DFT results

rev-vdW-DF2 run on conversion of acac* and O* into CH3C(O)CHC(CH2)O* and OH* over Ru(10-15), acac: acetylacetonate finished: transition-state C–H bond length for the bond being broken = 1.48 Å, d(H–O) at the transition state for the incipient bond = 1.21 Å, magnitude of the imaginary frequency at the transition state in the rigid-slab approximation = 1485 cm^-1, net QTAIM charge on the adsorbate in the transition state = -1.51 e, zero-point vibrational energy correction to the forward reaction barrier = -0.16 eV